First-principles data

Crystal & Space group & System & Theory & Result \\
\hline
CuBiO$_{2}$ & Immm, orthorhombic & - & LAK & calculated band gap 1.00 eV \\
Ge$_{3}$Si$_{2}$C$_{7}$ & Cm, monoclinic & (100) biaxial strain, ε = -1.2% & PET-MAD-S 1.6 (machine-learned potential) & ΔE vs. the undeformed cell 4.286 meV per atom; average in-plane stress (σ$_{xx}$ + σ$_{yy}$)/2 (tensile > 0) -5.195 GPa \\